Computed values

| Formula | Symmetry | Case | Functional | Result |
|---|---|---|---|---|
| Al3P2As | Imm2 | +0.8% biaxial strain in the (001) plane | r2SCAN | energy relative to the unstrained cell 1.109 meV/atom; mean in-plane stress, positive in tension 1.041 GPa |
| LaY3Fe4C4 | I4mm | - | HISS | density of states within about 0.4 eV of the Fermi level 0.412 states/eV per atom |